We ran LAK on r²SCAN geometries on a Ga atom (bonded to 4 O; 2.46 Å from the defect) at interstitial H (charge -1; as a hydroxyl; nearest metals Zn at 2.2 Å, Ga at 2.5 Å, Zn at 2.5 Å, Zn at 2.7 Å and Ga at 3.0 Å) in a-GaZnO (Ga:Zn = 1:1) (remark: such values missed their lab check; a learned potential made the glass; metals trap two of the electrons) and found that its ⁷¹Ga quadrupole coupling C_Q (eQV_zz/h) is 14.7 MHz. When a Ga atom (bonded to 5 O at 1.87 to 2.10 Å) in a-InGaO (In:Ga = 2:1) (sample 4, generated by quenching, no defect introduced) is calculated with r2SCAN (remark: such values missed their lab check; a learned potential made the glass), the ⁷¹Ga quadrupole coupling C_Q (eQV_zz/h) is 11.3 MHz and the ηQ is 0.74. When a Ga atom (bonded to 4 O; 3.44 Å from the defect) at an O vacancy holding one H (charge +1; as H on metal; the missing O was bonded to 3 Ga; nearest metals Ga at 1.7 Å, Ga at 2.1 Å, Ga at 2.2 Å, Ga at 3.4 Å and Ga at 3.6 Å) in amorphous In-Ga oxide (In:Ga = 1:5) is calculated with HSE06 on r²SCAN geometries (remark: such values missed their lab check; a learned potential made the glass; the structure isn't a minimum in HSE06), the ⁷¹Ga quadrupole coupling C_Q (eQV_zz/h) is 19.2 MHz. We ran HSE06 on r²SCAN geometries on a Ga atom (neighbours O at 1.84, 1.85 and 1.99 Å; H at 1.56 Å; nearest metal Ga at 2.99 Å; 1.56 Å from the defect) at an O vacancy holding two H (charge 0; as two H on metals; the missing O was bonded to 2 Ga and 1 Zn; nearest metals Ga at 1.8 Å, Ga at 2.4 Å, Zn at 2.6 Å, Ga at 3.0 Å and Ga at 3.6 Å) in amorphous In-Ga-Zn-O (In:Ga:Zn = 1:4:1) (remark: such values missed their lab check; a learned potential made the glass; includes a lasting rearrangement of the glass) and found that its ⁷¹Ga quadrupole coupling C_Q (eQV_zz/h) is 27.4 MHz and its ηQ is 0.75. We ran HSE06 on r²SCAN geometries on a Ga atom (bonded to 5 O; to 4 O without the defect; 3.95 Å from the defect) at an O vacancy (charge +2; the missing O was bonded to 2 Ga and 2 Zn; nearest metals Ga at 2.1 Å, Ga at 2.3 Å, Zn at 2.4 Å, Zn at 2.7 Å and Ga at 3.6 Å) in a-GaZnO (Ga:Zn = 2:1) (remark: such values missed their lab check; a learned potential made the glass; the sign means little, as η is near 1) and found that its ⁷¹Ga quadrupole coupling C_Q (eQV_zz/h) is 14.1 MHz. We ran LAK on r²SCAN geometries on a Ga atom (with a share of the trapped electrons; neighbours O at 1.84, 1.91 and 1.97 Å; nearest metal Ga at 2.48 Å; 2.69 Å from the defect) at interstitial H (charge -1; as a hydroxyl; nearest metals Ga at 2.4 Å, Ga at 2.5 Å, Ga at 2.5 Å, Ga at 2.7 Å and Ga at 2.9 Å) in a-GaZnO (Ga:Zn = 5:1) (remark: such values missed their lab check; a learned potential made the glass; metals trap two of the electrons; includes a lasting rearrangement of the glass) and found that its ⁷¹Ga quadrupole coupling C_Q (eQV_zz/h) is -22.9 MHz and its ηQ is 0.29. We ran LAK on r²SCAN geometries on a Ga atom (bonded to 5 O; 3.89 Å from the defect) at interstitial H (charge -1; as H on metal; nearest metals Ga at 1.6 Å, Ga at 2.0 Å, Ga at 3.1 Å, Ga at 3.6 Å and Ga at 3.6 Å) in amorphous Ga2O3 (a-Ga2O3) (remark: such values missed their lab check; a learned potential made the glass; usually not the lowest form at this charge) and found that its ⁷¹Ga quadrupole coupling C_Q (eQV_zz/h) is -29.7 MHz. We ran r2SCAN on a Ga atom (bonded to 4 O at 1.85 to 1.87 Å) in amorphous In-Ga-Zn oxide (In:Ga:Zn = 2:3:1) (defect-free, quenched sample 3) (remark: such values missed their lab check; a learned potential made the glass) and found that its ⁷¹Ga quadrupole coupling C_Q (eQV_zz/h) is 25.3 MHz and its ηQ is 0.27. When a Ga atom (bonded to 4 O; 2.98 Å from the defect) at an O vacancy holding two H (charge 0; as two H on metals; the missing O was bonded to 3 Ga; nearest metals Ga at 1.6 Å, Ga at 2.1 Å, Ga at 2.4 Å, In at 3.3 Å and Ga at 3.4 Å) in amorphous In-Ga oxide (In:Ga = 1:1) is calculated with HSE06 on r²SCAN geometries (remark: such values missed their lab check; a learned potential made the glass; includes a lasting rearrangement of the glass; the sign means little, as η is near 1), the ⁷¹Ga quadrupole coupling C_Q (eQV_zz/h) is -16.8 MHz.